Task: estimate the DFT-r2SCAN result for the (010) surface of Nb2VSn (Ama2) (7.3 Å film).
Answer: surface energy 2.1 J/m2

Task: estimate the DFT-r2SCAN result for the (110) surface of alpha-WB (I41/amd) (4.4 Å film).
Answer: surface energy 2.5 J/m2